Formula  Functional  Remark  log10 of the forward rate constant in s⁻¹ at 200 °C, per site at unit coverages  log10 of the forward rate constant in s⁻¹ at 300 °C, per site at unit coverages  log10 of the forward rate constant in s⁻¹ at 400 °C, per site at unit coverages  log10 of the reverse rate coefficient in s⁻¹ per surface site at 300 °C, for unit coverages of the reacting species
c-[CH(O)CH2CH2CHCHCH]* + O* → c-[CCHCH(O)CH2CH2CH]* + OH* on Ru(0001)  harmonic transition-state theory on r²SCAN+rVV10//rev-vdW-DF2  the same calculation in rev-vdW-DF2 missed its lab check on barriers  -4.3  -1.2  1.0  5.4